First-principles data

Task: estimate the MS2 result for chromium iron silicide (CrFeSi) [No. 216] (remark: doubtful: the gap is so narrow that the bands may be inverted).
Answer: hole effective mass m<sub>h</sub>* harmonically averaged over directions 0.957 m0

Q: What does r2SCAN+rVV10 give for a sheet of TaMoS3Te [P2/m] (3 layers)?
A: The density of states N(E) averaged over approximately E<sub>F</sub> ± 0.2 eV is 0.477 states/eV per atom.

Q: What does DFT (r2SCAN) give for Ga substituting for Sc (next to 3 Se and 3 Te) in Sc<sub>3</sub>Te<sub>2</sub>Se<sub>2</sub> [No. 2] (1 in 12)?
A: The lattice parameter along the a axis is 3.958 angstrom, the cell parameter along the b axis is 6.821 angstrom, the c is 7.107 angstrom, the average distance from the dopant site to its 6 nearest neighbors is 2.900 angstrom and the relative change in volume per atom is 1.709 %.

Task: estimate the optB86b-vdW result for Sc6FeCoAg4 [Amm2].
Answer: density of states N(E) averaged over approximately E<sub>F</sub> ± 0.4 eV 0.805 states/eV per atom

Q: What does DFT (PBEsol) give for barium zirconium oxide (Ba<sub>2</sub>Zr<sub>3</sub>O<sub>8</sub>) [No. 12]?
A: The cell volume per atom is 16 Å³ per atom.

Task: estimate the DFT (r2SCAN) result for a neutral Al vacancy defect (site 2 of 2) in Rh-Ni-Cu-Al compound RhNiCu<sub>2</sub>Al<sub>4</sub> [No. 38] (32-atom cell, from the pure elements).
Answer: formation energy 2.0 eV

Task: estimate the hybrid DFT (HSE06) result for Sn substituting for Mg (site 2 of 3) in magnesium antimonide (Mg<sub>5</sub>Sb) [No. 65] (1 in 30).
Answer: density of states N(E) averaged over approximately E<sub>F</sub> ± 0.4 eV 0.358 states/eV per atom

Task: estimate the DFT (r2SCAN) result for Hf substituting for Sr in SrMgAuAg [R3m] (1 in 13).
Answer: density of states N(E) averaged over approximately E<sub>F</sub> ± 0.4 eV 0.448 states/eV per atom

Task: estimate the hybrid DFT (HSE06) result for MnFePt2Ni2 [P1].
Answer: density of states N(E) averaged over approximately E<sub>F</sub> ± 0.4 eV 0.304 states/eV per atom and maximum local spin moment 4.357 μ_B

Q: What does DFT (r2SCAN) give for P substituting for C (site 2 of 3) in Zr<sub>3</sub>Hf<sub>4</sub>C<sub>3</sub>N<sub>4</sub> [No. 8] (1 in 9)?
A: The density of states N(E) averaged over approximately E<sub>F</sub> ± 0.4 eV is 0.246 states/eV per atom.

Task: estimate the DFT (PBEsol) result for zinc tungsten selenide (ZnWSe<sub>4</sub>) [No. 30].
Answer: density of states N(E) averaged over approximately E<sub>F</sub> ± 0.4 eV 0.429 states/eV per atom

Q: What does r2SCAN+D3(BJ) give for Hf substituting for Sr (9-fold site) in Ruddlesden–Popper Ti<sub>2</sub>Sr<sub>3</sub>O<sub>7</sub> (8.33% Hf) (remark: doubtful: the moment doesn't fit the electron count, so bands are partly filled on this k-mesh)?
A: The net spin magnetic moment per cell is 1.55 μ_B and the maximum local spin moment is 0.204 μ_B.

Task: estimate the PBEsol+DMFT result for Rh<sub>2</sub>NdB<sub>2</sub>C [No. 139] (remark: 4f levels left out).
Answer: theoretical band-gap energy 0.0 eV

Q: What does DFT (r2SCAN) give for Hf substituting for Gd in zircon-type VGdO<sub>4</sub> (1 in 6)?
A: The net spin magnetic moment per cell is 36 μ_B and the maximum local spin moment is 6.938 μ_B.

Task: estimate the DFT (r2SCAN) result for In substituting for Sc in scandium carbide (Sc<sub>4</sub>C<sub>3</sub>) [No. 220] (1 in 16).
Answer: lattice parameter along the a axis 7.220 angstrom, average distance from the dopant site to its 3 nearest neighbors 2.281 angstrom and relative change in volume per atom 0.643 %

Q: What does r2SCAN+SOC give for the (010) surface plane of La<sub>3</sub>PSe<sub>2</sub> [No. 12] (19.1 Å film) (remark: doubtful: it includes the strain energy of another functional's geometry)?
A: The surface energy σ is 1.3 J/m^2.